Computed values

| Crystal | System | Functional | Remark | Local band energy relative to E_F in cation plane 7, with the defect minus without [eV] | Local band energy relative to E_F in cation plane 8, with the defect minus without [eV] |
|---|---|---|---|---|---|
| ferroelectric Pca2_1 Hf0.5Zr0.5O2(001) film sandwiched between Mo(110) electrodes under short-circuit conditions | 8 cation planes thick, ordered alloy, bcc Mo strained to the oxide's in-plane lattice, abrupt single-domain model, P relative to fluorite (cubic), polarization up, one extra O atom between cation planes 1 and 2 from the bottom, 79 Å² per O, neutral, plane index counted from the interface the polarization points away from | r2SCAN+rVV10 | not checked against measurements; the defect may be spread over several sites | 0.13 | 0.02 |